Task: estimate the DFT-r2SCAN result for Sr3Ni4Al2 [C2/m].
Answer: heat of formation -0.23 eV per atom

Task: estimate the r²SCAN+rVV10 result for Ra3Si4P6 [P2_1/m].
Answer: heat of formation -0.76 eV per atom

Q: What does DFT-r2SCAN give for Sc7Rh2Bi2 [Imm2]?
A: The heat of formation is -0.67 eV per atom.

Q: What does r²SCAN+rVV10 give for Ba2SnTe5 [Pnma]?
A: The heat of formation is -1.18 eV per atom.